Computed values

cubic AgCu$_{4}$Ti in F$\bar{4}$3m was studied in HSE06, where its density of states within about 0.2 eV of the Fermi level equals 0.483 states/eV per atom. trigonal Al$_{2}$C$_{2}$Nb$_{3}$Zr in P3m1 was studied in vdW-DF2, where its density of states within about 0.2 eV of the Fermi level equals 0.443 states/eV per atom.